First-principles data

At the MACE-MPA-0 (machine-learned potential) level, BaNbCuAs2 (I-4m2) shows a bulk modulus K of 72 GPa. At the PET-OMat-S (machine-learned potential) level, ordered Ga0.4Al0.6Sb0.6As0.4 (Imm2) shows a bulk modulus K of 53 GPa. At the rVV10 level, SnB2O3Br2 (P31m) shows a bulk modulus K of 48 GPa. According to PET-OMAD-S (machine-learned potential), Li2HfZn2In (I4/mmm) has a bulk modulus K of 54 GPa. At the SevenNet-l3i5+D3(BJ) (machine-learned potential) level, BaCaPF (P4/nmm) shows a bulk modulus K of 36 GPa. According to PET-MAD-S 1.6 (machine-learned potential), Ra3Sr3Te2O4 (P-1) has a bulk modulus K of 29 GPa. At the PET-OMat-S (machine-learned potential) level, BaCu2InS4 (I222) shows a bulk modulus K of 54 GPa. According to PET-OMAD-S (machine-learned potential), ordered WZr0.5Ti0.5N2 (P3m1) has a bulk modulus K of 290 GPa. At the DFT-LDA level, Ca6SnO8 (Fm-3m) shows a bulk modulus K of 118 GPa. According to GGA-PBEsol, ordered BaTe0.25Se0.75 (R-3m) has a bulk modulus K of 38 GPa. According to GGA-PBEsol, KAlPH (P63mc) has a bulk modulus K of 41 GPa. According to GGA-PBEsol, Sr2Ir3Cu (R-3m) has a bulk modulus K of 138 GPa. According to GGA-PBEsol, ordered K0.5Li0.5TaO3 (Pmm2) has a bulk modulus K of 176 GPa. According to PET-OMat-S (machine-learned potential), K2NaBr3 (Immm) has a bulk modulus K of 14 GPa. At the GGA-PBEsol level, ordered Si0.5Sn0.5O2 (P21/c) shows a bulk modulus K of 225 GPa. According to GGA-PBEsol, HfMnCu3Zn (R3m) (remark: not the ground state) has a bulk modulus K of 145 GPa.